Computed values

Calculations on monoclinic HfZr$_5$N$_6$ (131) (space group C2/m) with r²SCAN yield a work function Φ of 2.15 eV.
With r²SCAN, we obtain for cubic Cr$_2$Ir (space group Fd-3m) a cell volume per atom of 12.2 Å³ per atom.
Calculations on triclinic BaCaZr$_8$(PO$_4$)$_{12}$ (space group P-1) with r2SCAN+rVV10 yield a magnetic moment per atom of 0.00 μ_B/atom.
Calculations on rhombohedral Ag$_2$Zn(CO$_3$)$_2$ (space group R-3) with r2SCAN+rVV10 yield a cell volume per atom of 10.9 Å³ per atom.
With r²SCAN, we obtain for tetragonal ZrTiAs (space group I4/mmm) a cell volume per atom of 17.7 Å³ per atom.
With r2SCAN+rVV10, we obtain for InP3O9 (space group Cc) a crystallographic density D$_x$ of 3.47 g/cc, a signed distance to the hull of all other phases (positive above) of -63 meV per atom and a cohesion energy of 5.27 eV atom⁻¹. As measured, it has a density of 3.41 g/cm³ (monoclinic, experimental density).
Calculations on Zr3Ir (space group I-42m) with r²SCAN yield a formation energy per atom of -0.57 eV atom⁻¹.
Calculations on monoclinic Rb$_2$GeS$_3$ (space group C2/m) with AMSET (on r2SCAN's bands) yield an electron mobility (μ$_e$) of the cell's absorber of 3.7 cm²/(V s) and a hole mobility in the cell of 0.9 cm²/(V s).